CuInGeSe4 (I-4) | r2SCAN+rVV10 | mean on-site interatomic force constant (IFC) for Cu: 67 N/m | mean on-site interatomic force constant (IFC) for In: 139 N/m | mean on-site interatomic force constant (IFC) for Ge: 203 N/m | mean on-site interatomic force constant (IFC) for Se: 128 N/m
cubic perovskite strontium titanate, Sr 3d5/2 core electrons | hybrid DFT (HSE06) | BE relative to the VBM: 129.71 eV